{"compound": "TiSiC2", "space_group": "P63mc", "method": "AM05", "m_e* [mₑ]": 0.36}
{"compound": "Zn2SSe", "space_group": "P3m1", "system": "ε_biax = +1.5% in the (0001) plane", "method": "PBEsol+D3", "m_e* [mₑ]": 0.14}
{"compound": "CdGeN2", "space_group": "P21/c", "method": "DFT-PBE", "m_e* [mₑ]": 0.11}
{"compound": "TaNbO5", "space_group": "Pmc21", "system": "[100] axis strained by -4.5%, remaining dimensions unchanged", "method": "DFT-PBEsol", "m_e* [mₑ]": 0.57}